Formula  Space group  Method  Density of states within about 0.2 eV of the Fermi energy [states/eV per atom]
Ni2CuIn2  P3m1  LDA  0.547
Pd6Se  R-3m, no. 166  rev-vdW-DF2  0.800